Computed values

crystal & symmetry & system & method & remark & result \\
\hline
hexagonal YPdAl & - & r2SCAN-relaxed structure & PBEsol & - & ρλ along the a axis at constant λ 19.6 ×10⁻¹⁶ Ω m²; resistivity–mean free path product for transport along c, constant-λ approximation 8.11 ×10⁻¹⁶ Ω m²; constant-mean-free-path ρλ (harmonic mean over the three principal axes) 13.3 ×10⁻¹⁶ Ω m² \\
Rh & - & - & TASK & not checked against measurements & resistivity–mean free path product, constant-λ approximation 3.18 ×10⁻¹⁶ Ω m² \\
PtAg3 & Pm-3m & r2SCAN structure & r2SCAN + SOC & - & resistivity–mean free path product, constant-λ approximation 11.2 ×10⁻¹⁶ Ω m² \\
PdCu$_{4}$ & #84 & r2SCAN-relaxed structure & PBEsol & - & ρλ along the a axis at constant λ 10.6 ×10⁻¹⁶ Ω m²; resistivity–mean free path product for transport along c, constant-λ approximation 8.77 ×10⁻¹⁶ Ω m²; constant-mean-free-path ρλ (harmonic mean over the three principal axes) 9.94 ×10⁻¹⁶ Ω m² \\
Ca$_{3}$Rh$_{8}$B$_{6}$ & #69 & relaxed using the r2SCAN functional, a the shortest axis and c the longest & PBEsol & - & ρλ along the a axis at constant λ 19.6 ×10⁻¹⁶ Ω m²; resistivity–mean free path product for transport along b, constant-λ approximation 24.1 ×10⁻¹⁶ Ω m²; resistivity–mean free path product for transport along c, constant-λ approximation 19.0 ×10⁻¹⁶ Ω m²; constant-mean-free-path ρλ (harmonic mean over the three principal axes) 20.7 ×10⁻¹⁶ Ω m² \\
Rh$_{3}$Te$_{8}$ & #148 & r2SCAN-relaxed structure & r2SCAN + SOC & without dispersion, so weakly bound layers or chains may lie too far apart & ρλ along the a axis at constant λ 29.7 ×10⁻¹⁶ Ω m²; resistivity–mean free path product for transport along c, constant-λ approximation 103 ×10⁻¹⁶ Ω m²; constant-mean-free-path ρλ (harmonic mean over the three principal axes) 39.0 ×10⁻¹⁶ Ω m² \\
hexagonal Laves phase CaMg$_{2}$ & - & r2SCAN-relaxed structure & PBEsol & - & ρλ along the a axis at constant λ 16.1 ×10⁻¹⁶ Ω m²; resistivity–mean free path product for transport along c, constant-λ approximation 13.8 ×10⁻¹⁶ Ω m²; constant-mean-free-path ρλ (harmonic mean over the three principal axes) 15.3 ×10⁻¹⁶ Ω m² \\
CrB-type YSi & - & - & r2SCAN + SOC & not checked against measurements & ρλ along the a axis at constant λ 58.6 ×10⁻¹⁶ Ω m²; resistivity–mean free path product for transport along b, constant-λ approximation 33.4 ×10⁻¹⁶ Ω m²; resistivity–mean free path product for transport along c, constant-λ approximation 8.21 ×10⁻¹⁶ Ω m²; directionally averaged resistivity–mean free path product, constant-λ approximation 17.8 ×10⁻¹⁶ Ω m² \\
SrAg$_{5}$ & #191 & r2SCAN-relaxed structure & r2SCAN & - & ρλ along the a axis at constant λ 15.3 ×10⁻¹⁶ Ω m²; resistivity–mean free path product for transport along c, constant-λ approximation 8.19 ×10⁻¹⁶ Ω m²; constant-mean-free-path ρλ (harmonic mean over the three principal axes) 11.8 ×10⁻¹⁶ Ω m² \\
Ni3ZnB2 & C2/m & r2SCAN structure, axes b < c < a & LAK & - & constant-mean-free-path ρλ (harmonic mean over the three principal axes) 14.8 ×10⁻¹⁶ Ω m² \\
B2 ScCu & - & r2SCAN-relaxed structure & PBEsol & - & resistivity–mean free path product, constant-λ approximation 9.68 ×10⁻¹⁶ Ω m² \\
AlB2-type ScB2 & P6/mmm & - & r2SCAN + SOC & not checked against measurements & ρλ along the a axis at constant λ 9.98 ×10⁻¹⁶ Ω m²; resistivity–mean free path product for transport along c, constant-λ approximation 12.1 ×10⁻¹⁶ Ω m²; directionally averaged resistivity–mean free path product, constant-λ approximation 10.6 ×10⁻¹⁶ Ω m² \\
ZrCuGeAs & #129 & r2SCAN-relaxed structure & r2SCAN + SOC & - & ρλ along the a axis at constant λ 29.4 ×10⁻¹⁶ Ω m²; resistivity–mean free path product for transport along c, constant-λ approximation 85.8 ×10⁻¹⁶ Ω m²; constant-mean-free-path ρλ (harmonic mean over the three principal axes) 37.7 ×10⁻¹⁶ Ω m² \\
Cu2As & P4/nmm & - & TASK & not checked against measurements & ρλ along the a axis at constant λ 9.37 ×10⁻¹⁶ Ω m²; resistivity–mean free path product for transport along c, constant-λ approximation 13.8 ×10⁻¹⁶ Ω m²; directionally averaged resistivity–mean free path product, constant-λ approximation 10.5 ×10⁻¹⁶ Ω m² \\
ScRh$_{3}$ & #221 & r2SCAN-relaxed structure & LAK & - & resistivity–mean free path product, constant-λ approximation 7.69 ×10⁻¹⁶ Ω m² \\
CrB-type NbB & Cmcm & - & HSE06 & not checked against measurements & ρλ along the a axis at constant λ 19.6 ×10⁻¹⁶ Ω m²; resistivity–mean free path product for transport along b, constant-λ approximation 13.2 ×10⁻¹⁶ Ω m²; resistivity–mean free path product for transport along c, constant-λ approximation 12.7 ×10⁻¹⁶ Ω m²; directionally averaged resistivity–mean free path product, constant-λ approximation 14.6 ×10⁻¹⁶ Ω m² \\
Rh2B & Pnma & r2SCAN structure, axes b < a < c & r2SCAN & - & ρλ along the a axis at constant λ 11.5 ×10⁻¹⁶ Ω m²; resistivity–mean free path product for transport along b, constant-λ approximation 10.9 ×10⁻¹⁶ Ω m²; resistivity–mean free path product for transport along c, constant-λ approximation 16.0 ×10⁻¹⁶ Ω m²; constant-mean-free-path ρλ (harmonic mean over the three principal axes) 12.4 ×10⁻¹⁶ Ω m² \\
Ni2Ga3 & P-3m1 & - & TASK & not checked against measurements & ρλ along the a axis at constant λ 11.8 ×10⁻¹⁶ Ω m²; resistivity–mean free path product for transport along c, constant-λ approximation 18.7 ×10⁻¹⁶ Ω m²; directionally averaged resistivity–mean free path product, constant-λ approximation 13.5 ×10⁻¹⁶ Ω m² \\
YAgPb & #189 & r2SCAN-relaxed structure & r2SCAN + SOC & - & ρλ along the a axis at constant λ 156 ×10⁻¹⁶ Ω m²; resistivity–mean free path product for transport along c, constant-λ approximation 72.3 ×10⁻¹⁶ Ω m²; constant-mean-free-path ρλ (harmonic mean over the three principal axes) 112 ×10⁻¹⁶ Ω m² \\
IrCuAl2 & Cmme & r2SCAN structure, axes a < c < b & LAK & - & ρλ along the a axis at constant λ 59.7 ×10⁻¹⁶ Ω m²; resistivity–mean free path product for transport along b, constant-λ approximation 76.5 ×10⁻¹⁶ Ω m²; resistivity–mean free path product for transport along c, constant-λ approximation 140 ×10⁻¹⁶ Ω m²; constant-mean-free-path ρλ (harmonic mean over the three principal axes) 81.2 ×10⁻¹⁶ Ω m² \\
β-ZrSi & Cmcm & r2SCAN structure, axes c < a < b & HSE06 & - & ρλ along the a axis at constant λ 26.7 ×10⁻¹⁶ Ω m²; resistivity–mean free path product for transport along b, constant-λ approximation 24.2 ×10⁻¹⁶ Ω m²; resistivity–mean free path product for transport along c, constant-λ approximation 21.3 ×10⁻¹⁶ Ω m²; constant-mean-free-path ρλ (harmonic mean over the three principal axes) 23.9 ×10⁻¹⁶ Ω m² \\
cubic Laves phase Al2La & Fd-3m & - & r2SCAN & not checked against measurements & resistivity–mean free path product, constant-λ approximation 16.5 ×10⁻¹⁶ Ω m² \\
W$_{2}$As$_{3}$ & #12 & r2SCAN-optimized geometry with lattice parameters b < c < a & r2SCAN + SOC & - & constant-mean-free-path ρλ (harmonic mean over the three principal axes) 32.7 ×10⁻¹⁶ Ω m² \\
antifluorite Rh$_{2}$P & - & - & TASK & not checked against measurements & resistivity–mean free path product, constant-λ approximation 9.62 ×10⁻¹⁶ Ω m² \\